Computed values

Task: estimate the derived from perturbation theory for the dielectric response (r2SCAN) result for the calcium bismuth telluride CaBi<sub>2</sub>Te<sub>4</sub> (space group #166).
Answer: largest principal refractive index 3.93 and mean Born charge of Bi 4.79 e

Task: estimate the derived from perturbation theory for the dielectric response (r2SCAN) result for ordered Sn<sub>0.125</sub>Ge<sub>0.875</sub>Te (space group #160).
Answer: largest principal refractive index 6.24 and mean Born charge of Sn 5.52 e

Task: estimate the derived from perturbation theory for the dielectric response (r2SCAN) result for the scandium indium sulfide ScInS<sub>3</sub> (space group #36).
Answer: largest principal refractive index 2.64 and mean Born charge of In 2.80 e

Task: estimate the derived from perturbation theory for the dielectric response (r2SCAN) result for Bi<sub>3</sub>AsTe<sub>6</sub> (space group #160).
Answer: largest principal refractive index 5.78 and mean Born charge of Bi 6.00 e